Task: estimate the r²SCAN on r²SCAN+rVV10 geometries result for a surface Hf atom (bonded to 6 O, and to N of the adsorbate; 1.5 Å below the adsorbate-free surface's top heavy atom) beside reacted Al(NMe2)3 (turned into C6H19AlN3 (with H from the slab, on Hf and O)) on amorphous HfO2 with 6.7 OH groups/nm² (surface concentration Γ = 0.84 nm⁻²) (remark: one small patch, and a learned potential made the glass; other products may be lower).
Answer: ground-state q_Bader(Hf) 2.63 e and Bader charge on Hf in the core-hole state, including the charge of the hole 2.75 e